| compound | symmetry | system | functional | remark | result |
|---|---|---|---|---|---|
| Cu1 La1 Mn1 Se3 | P2_1/m | (001) surface, Se-terminated, with MnSe beneath | DFT (r2SCAN) | - | surface energy 0.38 J/m2 |
| Ga1 Mn2 V1 | Fm-3m | neutral vacancy on the vanadium sublattice (v_V), μ_V at the V-rich limit | DFT (r2SCAN) | - | formation energy before relaxation 1.71 eV; total magnetic moment change ΔM 4.5 Bohr magnetons |
| Cu2BeSnSe4 | I-4 | (102) surface, ending in half a plane of Se over Cu2BeSnSe, from the bulk band edges | DFT (r2SCAN) | - | CBM depth below vacuum 4.94 eV |
| Ir3Sn7 | Im-3m | (211) surface, ending in 4 Sn over 2 Sn and, on the other side, ending in 2 Sn over Ir3Sn3 | DFT (r2SCAN) | - | mean surface energy γ 0.81 J/m2; mean tensile surface stress averaged over in-plane directions 1.1 N/m |
| löllingite (iron diarsenide) | - | (010) surface, As-terminated, with Fe beneath, from the bulk band edges | DFT (r2SCAN) | - | valence band maximum below the vacuum level 5.54 eV |
| Cd1 Te2 Zn1 | P-4m2 | Zn-on-Cd antisite defect (ZnCd), at the allowed chemical potentials that minimize its formation energy | r²SCAN+rVV10 with HSE06 band edges | - | formation energy E_f of the defect with charge 0 for a Fermi level at the top of the valence band 0.01 eV |
| Mo(Se0.625S0.375)2 | P6_3/mmc | random-alloy phase | hybrid DFT (HSE06) | - | theoretical band gap 1.43 eV |
| indium gallium zinc oxide | P2/m | Si–Si defect pair (SiGa–SiGa), ordered mixed crystal | hybrid DFT (HSE06) | - | complex binding energy ((Si_Ga–Si_Ga)^•• formed from Si_Ga^• + Si_Ga^•, energy released on pairing) 0.09 eV |
| Cs1 S2 Tm1 | R-3m | hole trapped by its own lattice distortion | r²SCAN+rVV10 | no self-trapped carrier was found | self-trapping energy 0.00 eV |
| B1 Fe1 W1 | Pnma | (210) surface, B-terminated, with W beneath | DFT (r2SCAN) | - | WF 4.94 eV |
| tetragonal Zr2Cu | - | Ge at infinite dilution | DFT (r2SCAN) | it replaces Cu | heat of solution ΔH_sol at the solubility limit 1.07 eV; volume change 4.7 Å³ per solute atom |
| Cs1 F4 Mn1 | P4/n | (110) surface, F-terminated, with F and CsMn beneath and, on the other side, F-terminated, with CsMnF2 beneath | r²SCAN+U | - | mean surface energy γ 0.30 J/m2; mean tensile surface stress averaged over in-plane directions 0.3 N/m |
| Ag2 Cd1 S1 Se3 Si1 | Cm | vacancy on the Ag sublattice (VAg) | r²SCAN+rVV10 with HSE06 band edges | - | acceptor ionization energy (−/0) 0.11 eV; E_CBM - E(−/0) 1.41 eV |
| Fe1 O10 P2 Ti2 | P2_1/c | neutral vacancy on the O sublattice (VO), Wyckoff position 4e at (0.06, 0.75, 0.91), O-rich limit | r²SCAN+U | - | defect formation enthalpy ΔHf 4.89 eV |
| H1 Se2 Y1 | Pmn2_1 | - | r²SCAN+rVV10 | - | exfoliation energy 16.5 meV Å⁻²; E_exf 48 meV/atom; ionization potential (IP) of the isolated layer 6.25 eV; single-layer electron affinity 4.13 eV |
| thoreaulite (SnTa2O6) | - | neutral vacancy on the Sn sublattice (VSn), μ_Sn at the Sn-rich limit | DFT (r2SCAN) | - | defect formation enthalpy ΔHf 3.53 eV |